orthorhombic Ti<sub>3</sub>Ir<sub>2</sub>ZnGa<sub>2</sub>Al [Amm2, #38] was studied in SevenNet-0 (machine-learned potential), where its formation enthalpy equals -0.67 eV per atom.
Within rev-vdW-DF2, cubic Zr-Zn-Co-Al compound ZrZnCoAl [F-43m, #216] is found to have a formation enthalpy of -0.41 eV per atom.
hexagonal RbCuTe (rubidium copper telluride) [P-6m2, #187] was studied in RPA@r2SCAN, where its formation enthalpy equals -0.74 eV per atom.
LaCaSi4 [P6/mmm] was studied in r2SCAN-L, where its formation enthalpy equals -0.45 eV per atom.
Within HSE06 hybrid DFT, cubic Hf-Pd-Ag-Ga compound HfPdAgGa [F-43m, #216] is found to have a formation enthalpy of -0.48 eV per atom.
rhombohedral Li-Ca-Ru-Ga compound Li<sub>3</sub>CaRu<sub>2</sub>Ga<sub>6</sub> [R3m, #160] was studied in optB88-vdW (remark: doubtful: it includes the strain energy of another functional's geometry), where its formation enthalpy equals -0.32 eV per atom.
Within HSE06 hybrid DFT, tetragonal Ca-Al-In compound CaAlIn<sub>5</sub> [P4/mmm, #123] (remark: doubtful: it includes the strain energy of another functional's geometry) is found to have a formation enthalpy of -0.15 eV per atom.
Sc2Zn4AlGa3 [C222] was studied in optB88-vdW (remark: doubtful: it includes the strain energy of another functional's geometry), where its formation enthalpy equals -0.27 eV per atom.
TaIrCu [Imm2] was studied in DFT-LDA (remark: doubtful: it includes the strain energy of another functional's geometry), where its formation enthalpy equals -0.35 eV per atom.
Within DFT (PBEsol), tetragonal TiSiC<sub>2</sub> [P-4m2, #115] is found to have a formation enthalpy of -0.04 eV per atom.
Within r2SCAN meta-GGA, tetragonal Mg-La-Ag-Al compound MgLaAg<sub>2</sub>Al [I-4m2, #119] is found to have a formation enthalpy of -0.28 eV per atom.
Within HSE06 hybrid DFT, LiInS2 [Pmn21] (remark: doubtful: it includes the strain energy of another functional's geometry) is found to have a formation enthalpy of -0.99 eV per atom.